{"formula": "Mn2Ir", "sg": "Cmcm", "case": "(131) surface, ending in Mn2Ir over Mn2Ir", "xc": "DFT (r2SCAN)", "out-of-plane displacement of outer iridium atoms (positive away from the slab centre) [angstrom]": -0.10, "out-of-plane displacement of outer manganese atoms (positive away from the slab centre) [angstrom]": 0.05}
{"formula": "calcium gallium nitride CaGaN", "sg": "No. 129", "case": "(100) surface plane, CaGaN termination above CaGaN", "xc": "DFT (r2SCAN)", "out-of-plane displacement of outer calcium atoms (positive away from the slab centre) [angstrom]": -0.08, "out-of-plane displacement of outer gallium atoms (positive away from the slab centre) [angstrom]": 0.11, "out-of-plane displacement of outer nitrogen atoms (positive away from the slab centre) [angstrom]": -0.23}
{"formula": "chalcopyrite ZnSnAs2", "sg": "I-42d", "case": "(101) surface, ending in half a plane of As over Zn", "xc": "r2SCAN+rVV10", "out-of-plane displacement of outer arsenic atoms (positive away from the slab centre) [angstrom]": -0.17}
{"formula": "YRh2Ge2", "sg": "I4/mmm", "case": "(001) surface, ending in half a plane of Y over Ge", "xc": "DFT (r2SCAN)", "out-of-plane displacement of outer yttrium atoms (positive away from the slab centre) [angstrom]": -0.54}
{"formula": "Ba-Ag-Bi compound Ba3Ag4Bi4", "sg": "No. 71", "case": "(011) surface plane, Ba termination above Ag and Bi", "xc": "r2SCAN+rVV10", "out-of-plane displacement of outer barium atoms (positive away from the slab centre) [angstrom]": 0.04}
{"formula": "terbium cobalt telluride Tb6CoTe2", "sg": "No. 26", "case": "(010) surface plane, Tb termination above Te", "xc": "r2SCAN+rVV10", "out-of-plane displacement of outer terbium atoms (positive away from the slab centre) [angstrom]": -0.14}
{"formula": "yttrium boride Y2B5", "sg": "No. 14", "case": "(111) surface plane, 2 B termination above 3 Y", "xc": "DFT (r2SCAN)", "out-of-plane displacement of outer boron atoms (positive away from the slab centre) [angstrom]": -0.14}
{"formula": "Sc-Pd-Zn compound ScPd2Zn2", "sg": "No. 12", "case": "(100) surface plane, half a plane of Sc termination above Pd", "xc": "DFT (r2SCAN)", "out-of-plane displacement of outer scandium atoms (positive away from the slab centre) [angstrom]": -0.28}
{"formula": "iron niobium sulfide FeNb3S6", "sg": "No. 182", "case": "(0001) surface plane, half a plane of Fe termination above 3 S", "xc": "DFT (r2SCAN)", "out-of-plane displacement of outer iron atoms (positive away from the slab centre) [angstrom]": -0.39}
{"formula": "Hf-Ti-Mn compound HfTi2Mn", "sg": "No. 71", "case": "(001) surface plane, Ti termination above HfMn", "xc": "DFT (r2SCAN)", "out-of-plane displacement of outer titanium atoms (positive away from the slab centre) [angstrom]": -0.24}
{"formula": "neodymium nickel silicide NdNi2Si2", "sg": "No. 139", "case": "(001) surface plane, half a plane of Nd termination above Si", "xc": "DFT (r2SCAN)", "out-of-plane displacement of outer neodymium atoms (positive away from the slab centre) [angstrom]": -0.25}
{"formula": "La3CuSiS7", "sg": "No. 173", "case": "(10-10) surface plane, S termination above S and La", "xc": "DFT (r2SCAN)", "out-of-plane displacement of outer sulfur atoms (positive away from the slab centre) [angstrom]": -0.05}
{"formula": "rutile manganous fluoride", "sg": "No. 136", "case": "(110) surface plane, F termination above Mn2F2", "xc": "r2SCAN+U", "out-of-plane displacement of outer fluorine atoms (positive away from the slab centre) [angstrom]": -0.06}
{"formula": "bismuth niobium sulfide Bi2Nb3S6", "sg": "No. 193", "case": "(10-10) surface plane, half a plane of NbS2 termination above BiNbS2", "xc": "DFT (r2SCAN)", "out-of-plane displacement of outer sulfur atoms (positive away from the slab centre) [angstrom]": -0.17, "out-of-plane displacement of outer niobium atoms (positive away from the slab centre) [angstrom]": -0.33}
{"formula": "zirconium nickel phosphide Zr2NiP2", "sg": "No. 194", "case": "(10-14) surface plane, P termination above Zr", "xc": "DFT (r2SCAN)", "out-of-plane displacement of outer phosphorus atoms (positive away from the slab centre) [angstrom]": -0.09}
{"formula": "BaSbF5", "sg": "Pbcm", "case": "(011) surface, ending in F over F, F, F and SbF", "xc": "DFT (r2SCAN)", "out-of-plane displacement of outer fluorine atoms (positive away from the slab centre) [angstrom]": 0.16}
{"formula": "calcium niobium oxide CaNb2O4", "sg": "No. 57", "case": "(110) surface plane, 2 Nb termination above 4 O and Ca", "xc": "DFT (r2SCAN)", "out-of-plane displacement of outer niobium atoms (positive away from the slab centre) [angstrom]": -0.02}
{"formula": "δ-Ni5Ga3", "case": "(110) surface plane, half a plane of NiGa termination above Ni", "xc": "DFT (r2SCAN)", "out-of-plane displacement of outer gallium atoms (positive away from the slab centre) [angstrom]": -0.01, "out-of-plane displacement of outer nickel atoms (positive away from the slab centre) [angstrom]": -0.27}
{"formula": "C8H8CoN4O2S2", "sg": "No. 14", "case": "(001) surface plane, HO termination above H", "xc": "r2SCAN+rVV10", "out-of-plane displacement of outer hydrogen atoms (positive away from the slab centre) [angstrom]": 0.07, "out-of-plane displacement of outer oxygen atoms (positive away from the slab centre) [angstrom]": 0.10}
{"formula": "Ca5P3H", "sg": "No. 193", "case": "(10-11) surface plane, half a plane of Ca2H termination above P", "xc": "DFT (r2SCAN)", "out-of-plane displacement of outer hydrogen atoms (positive away from the slab centre) [angstrom]": -0.36, "out-of-plane displacement of outer calcium atoms (positive away from the slab centre) [angstrom]": -0.51}
{"formula": "yttrium iridium oxide Y2IrO6", "sg": "No. 14", "case": "(011) surface plane, O termination above Y, O and O", "xc": "DFT (r2SCAN)", "out-of-plane displacement of outer oxygen atoms (positive away from the slab centre) [angstrom]": -0.09}
{"formula": "lanthanum tin oxide La2SnO5", "sg": "No. 62", "case": "(001) surface plane, O termination above O and Sn", "xc": "DFT (r2SCAN)", "out-of-plane displacement of outer oxygen atoms (positive away from the slab centre) [angstrom]": -0.21}
{"formula": "scandium copper silicide ScCuSi", "sg": "No. 189", "case": "(10-10) surface plane, Sc termination above Si", "xc": "DFT (r2SCAN)", "out-of-plane displacement of outer scandium atoms (positive away from the slab centre) [angstrom]": -0.10}
{"formula": "disodium manganese diphosphate", "sg": "No. 2", "case": "(100) surface plane, O termination above MnO", "xc": "r2SCAN+U", "out-of-plane displacement of outer oxygen atoms (positive away from the slab centre) [angstrom]": 0.02}
{"formula": "strontium holmium sulfide SrHo2S4", "sg": "No. 62", "case": "(001) surface plane, S termination above S and Sr", "xc": "DFT (r2SCAN)", "out-of-plane displacement of outer sulfur atoms (positive away from the slab centre) [angstrom]": -0.06}
{"formula": "SrSnGeO5", "sg": "No. 15", "case": "(100) surface plane, O termination above O and SrSnGeO", "xc": "DFT (r2SCAN)", "out-of-plane displacement of outer oxygen atoms (positive away from the slab centre) [angstrom]": -0.18}
{"formula": "La-Zn-Al compound LaZn2Al", "sg": "No. 63", "case": "(010) surface plane, La termination above 2 Zn", "xc": "DFT (r2SCAN)", "out-of-plane displacement of outer lanthanum atoms (positive away from the slab centre) [angstrom]": 0.03}
{"formula": "BaP4Te2", "sg": "No. 62", "case": "(001) surface plane, P termination above P and BaTe", "xc": "r2SCAN+rVV10", "out-of-plane displacement of outer phosphorus atoms (positive away from the slab centre) [angstrom]": 0.06}
{"formula": "Cu-Al compound CuAl", "sg": "No. 12", "case": "(100) surface plane, Al termination above Cu", "xc": "DFT (r2SCAN)", "out-of-plane displacement of outer aluminum atoms (positive away from the slab centre) [angstrom]": 0.09}
{"formula": "Li2Ag4P6O18·2H2O", "sg": "P-1", "case": "(100) surface, ending in AgO2 over H", "xc": "DFT (r2SCAN)", "out-of-plane displacement of outer silver atoms (positive away from the slab centre) [angstrom]": -0.32}
{"formula": "pentaniobium trisilicide", "sg": "No. 140", "case": "(112) surface plane, half a plane of Nb termination above Nb", "xc": "DFT (r2SCAN)", "out-of-plane displacement of outer niobium atoms (positive away from the slab centre) [angstrom]": -0.20}
{"formula": "Ba-Mg-Bi compound Ba2MgBi2", "sg": "No. 36", "case": "(010) surface plane, Ba termination above Bi", "xc": "r2SCAN+rVV10", "out-of-plane displacement of outer barium atoms (positive away from the slab centre) [angstrom]": -0.29}